First-principles data

- K3Ir4Sn4 (I-43m, no. 217): r²SCAN+rVV10 density ρ 8.50 g/cc, formation energy ΔE_cp relative to the most competing phases 72 meV per atom, cohesive energy 4.46 eV/atom, DOS at the Fermi level 0.64 per eV per atom
- Th2Ge2Sb (I4/mmm, no. 139), (001) surface: r²SCAN+rVV10 γ_surf 0.69 J/m^2
- ZrAs2O7 (P21, no. 4): r²SCAN volume 16.5 Å3/atom
- B2 HfPt (Pm-3m), (100) surface: r²SCAN γ_surf 1.43 J/m^2
- Ba2Ru3ZnP4 (P4/nmm, no. 129), temperature: 1600: PET-MAD, by classical dynamics at 300 K linear thermal expansivity at 300 K by molecular dynamics using a universal machine-learned force field 10.8 ppm/°C
- Sr3H4(BH4)2 (C2/c, no. 15): r²SCAN volume 10.9 Å3/atom
- NaIn2Cl3 (Cmmm, no. 65): r²SCAN+rVV10 density ρ 3.74 g/cc, formation energy ΔE_cp relative to the most competing phases 39 meV per atom, cohesive energy 3.08 eV/atom
- BiRhS (P213, no. 198): r²SCAN+rVV10 volume 19.4 Å3/atom
- GdNi4Au (F-43m, no. 216), (111) surface: RPBE RPBE activation energy for N2* dissociation 3.06 eV, dissociative adsorption barrier of gas-phase N2 (RPBE) 2.28 eV, DFT-RPBE energy of side-by-side N2 dissociation products 2.12 eV, transition-state energy E_TS for dissociative adsorption of N2 with the RPBE functional 2.28 eV, adsorption energy of intact N2 (RPBE) -0.78 eV
- La3CuGaS7 (P63, no. 173): r²SCAN density ρ 4.69 g/cc, formation energy ΔE_cp relative to the most competing phases 25 meV per atom, cohesive energy 5.07 eV/atom, DOS at the Fermi level 0.55 per eV per atom
- ScOF (Pca21, no. 29): DD-r²SCANH computed VBM–CBM gap 7.81 eV
- Tl(BF4)F2 (Pnma, no. 62): r²SCAN+rVV10 density ρ 5.43 g/cc, formation energy ΔE_cp relative to the most competing phases 9 meV per atom, cohesive energy 4.28 eV/atom
- SnSbTe (P3m1, no. 156): r²SCAN+rVV10 density ρ 6.40 g/cc, formation energy ΔE_cp relative to the most competing phases 17 meV per atom, cohesive energy 3.09 eV/atom
- Zr2Pt2GaSb (P-4m2, no. 115): r²SCAN magnetic moment per atom 0.00 μ_B/atom
- TlCuZr2Se4 (R3m, no. 160): HSE computed VBM–CBM gap 0.00 eV
- KAlSbH (P3m1, no. 156): HSE computed VBM–CBM gap 2.40 eV
- NdNi4In (F-43m), (110) surface: RPBE (remark: on (110), C next to Nd and Ni, O to In, Nd and Ni) DFT-RPBE energy of side-by-side CO dissociation products 0.07 eV
- Sr2Pd2Al (Immm, no. 71): GGA-PBE formation enthalpy -0.66 eV/atom
- OsZn2H6 (P21/c, no. 14): HSE computed smallest direct gap 3.07 eV
- GaAlPSe (P-3m1, no. 164): optB86b-vdW computed minimum vertical gap of the isolated monolayer minus its band gap 0.17 eV, depth of the highest occupied state below the vacuum level in an isolated layer 5.00 eV, ΔE_vac across an isolated layer 0.00 eV, computed band gap increase from bulk to freestanding monolayer 0.43 eV, net sheet magnetisation of a free-standing layer 0 μB per nm²
- Cr23C6-type Co23B6, (111) surface: PET-MAD non-dissociative N2 adsorption energy for structures optimised and evaluated with a machine-learning interatomic potential -1.07 eV
- NaLiCaI4 (P2/m, no. 10): r²SCAN+U ΔSCF estimate (by force constants at a structure that a learned potential relaxed and DFT didn't) estimated Eu²⁺ Stokes shift 0.17 eV, predicted full width at half maximum of Eu²⁺ emission at 300 K 158 meV
- LaEuAsSe (P4/mmm, no. 123), face: (0 0 1): r²SCAN+rVV10 weighted surface energy of the Wulff shape 0.70 J/m^2, percentage of total facet area from the dominant form in the equilibrium morphology 66 %, flatness of the Wulff polyhedron 1.02, elongation of the Wulff polyhedron 1, Wulff shape sphericity Ψ 0.81, ΔE_f (5 nm particle) -1.892 eV/atom
- BP, doped with 10^19.45 cm⁻³ Be, grown at 1100 °C with anion share 0.4: HSE (25% exact exchange, 33% in cubic BN) defect energies in mass action log10 of the p-type carrier density in 1/cm³ 19.45, log10 of the solid solubility limit in atoms/cm³ 18.92, supersaturation in energy terms 0.306 eV
- HgPd3Te2 (P-3m1, no. 164): r²SCAN+rVV10 volume 22.1 Å3/atom
- CaRhSi (P213, no. 198), (211) surface: r²SCAN γ_surf 1.12 J/m^2
- chalcopyrite MgSiAs2: r²SCAN magnetic moment per atom 0.00 μ_B/atom
- Ni Σ5(310) with B and Nb: GGA-PBE interfacial work of separation 4.47 J/m^2, average segregation energy -1.22 eV per solute, Rice–Wang embrittling potency -0.553 eV per solute, segregation energy of the most weakly bound segregant -0.952 eV
- CsCu4TeSe2 (P21/m, no. 11): r²SCAN computed VBM–CBM gap 0.00 eV
- Na2ZnCl4 (Pnma): r²SCAN computed VBM–CBM gap 5.34 eV
- fourfold Cl beside Ti and Si in Y2O3 at Δμ(O) = −4.2 eV: r²SCAN (Freysoldt) photoionization energy of the first trapped electron 2.75 eV, binding energy E_b 0.400 eV
- HeV10Si4 (I422, no. 97), NM calculation: r²SCAN formation enthalpy -0.08 eV/atom